{"formula": "clean (0001) surface of ruthenium", "case": "surface Ru atom (bonded to 9 Ru, and to C of the adsorbate; 0.1 Å above the adsorbate-free surface's top heavy atom; one of 2 alike) beside reacted GaEt3 (split into C2H5Ga (on Ru) and 2 × C2H5 (on Ru)), surface concentration Γ = 0.99 nm⁻²", "xc": "RPBE ΔSCF on r²SCAN+rVV10 geometries", "remark": "its lab check passed, but had no case like this; other products may be lower", "Ru 3d5/2 core-electron binding energy (CEBE) from EF on a scale anchored to one measured line [eV]": 279.77, "Ru 3d5/2 core-level shift with respect to the substrate line [eV]": -0.22}
{"formula": "magnesia (MgO)", "sg": "Fm-3m", "case": "PKA on the Mg sublattice, primary knock-on atom with 6 bonds to O, given 81 eV of kinetic energy along [-1 -0.15 0.14], 12° from head-on with a bonded neighbor, aimed 0.4 Å wide of the O atom 2.0 Å ahead, one 184-atom simulation at 0 K", "xc": "r²SCAN molecular dynamics", "potential energy increase ΔU with respect to the ideal lattice after 3.11 fs [eV]": 8.20, "potential energy increase ΔU with respect to the ideal lattice after 4.47 fs [eV]": 23.95, "potential energy increase ΔU with respect to the ideal lattice after 7.07 fs [eV]": 23.38, "potential energy increase ΔU with respect to the ideal lattice after 10.05 fs [eV]": 32.34, "potential energy increase ΔU with respect to the ideal lattice after 15.16 fs [eV]": 26.78, "potential energy increase ΔU with respect to the ideal lattice after 22.86 fs [eV]": 39.01}
{"formula": "Au4Al", "sg": "P2_13", "case": "DFT-r2SCAN optimised crystal structure", "xc": "r2SCAN", "ballistic-limit conductance per cross-sectional area, current crossing the (001) plane [×10¹⁵ S/m²]": 0.343, "ballistic-limit conductance per cross-sectional area, current crossing the (110) plane [×10¹⁵ S/m²]": 0.349, "ballistic-limit conductance per cross-sectional area, current crossing the (111) plane [×10¹⁵ S/m²]": 0.352}
{"formula": "a-Si3N4 with 4.3 F/nm² and 4.3 NH/nm²", "case": "HfCl4 adsorbed, A = 1.16 nm² per cell", "xc": "transition-state theory on rev-vdW-DF2//r²SCAN+rVV10", "remark": "not checked against measurements; one patch of a glass that a learned potential made; the slab has a lower form", "Arrhenius desorption activation energy of the intact molecule at 250 °C [eV]": 0.68, "decadic logarithm of the molecular desorption rate constant in s⁻¹ at 150 °C": 8.7, "decadic logarithm of the molecular desorption rate constant in s⁻¹ at 250 °C": 10.2, "decadic logarithm of the molecular desorption rate constant in s⁻¹ at 350 °C": 11.3, "decadic logarithm of the molecular desorption rate constant in s⁻¹ at 450 °C": 12.0}